Calculated properties

Task: estimate the r2SCAN+rVV10 result for BaSb2As [#12].
Answer: nearest neighbours (As–As) 2.49 Å, nearest neighbours (Sb–As) 2.67 Å and nearest neighbours (Ba–Sb) 3.47 Å